PBEsol run on (001) orthorhombic WMo2 surface [Cmcm, No. 63], film thickness 6.7 Å finished: mean distance to the nearest neighbour = 2.654 Å, distance between the film's outermost nuclei = 4.289 Å, shortest distance between two atoms = 2.651 Å
PBE run on MnVO4 [Cmmm], (100) surface, 9.5 Å film finished: mean distance to the nearest neighbour = 1.850 Å, distance between the film's outermost nuclei = 8.835 Å, shortest distance between two atoms = 1.722 Å
PBEsol run on (001) orthorhombic MoPt2 surface [Immm, No. 71], film thickness 8.3 Å finished: mean distance to the nearest neighbour = 2.686 Å, distance between the film's outermost nuclei = 6.702 Å, shortest distance between two atoms = 2.666 Å
PBEsol run on (11-20) rhombohedral YAlO3 surface [R-3c, No. 167], film thickness 10.5 Å finished: mean distance to the nearest neighbour = 1.930 Å, distance between the film's outermost nuclei = 9.758 Å, shortest distance between two atoms = 1.815 Å
r2SCAN run on (110) tetragonal SrSnP surface [P4/nmm, No. 129], film thickness 9.2 Å finished: mean distance to the nearest neighbour = 2.649 Å, distance between the film's outermost nuclei = 6.272 Å, shortest distance between two atoms = 2.440 Å
PBE run on (11-20) trigonal SnC surface [P3m1, No. 156], film thickness 7.2 Å finished: mean distance to the nearest neighbour = 1.906 Å, distance between the film's outermost nuclei = 6.069 Å, shortest distance between two atoms = 1.294 Å
PBEsol run on (001) ε-Ti2N surface, film thickness 4.5 Å finished: mean distance to the nearest neighbour = 1.955 Å, distance between the film's outermost nuclei = 3.059 Å, shortest distance between two atoms = 1.905 Å
PBE run on (11-20) trigonal Ga3SbAs2 surface [P3m1, No. 156], film thickness 6.3 Å finished: mean distance to the nearest neighbour = 2.513 Å, distance between the film's outermost nuclei = 4.980 Å, shortest distance between two atoms = 2.460 Å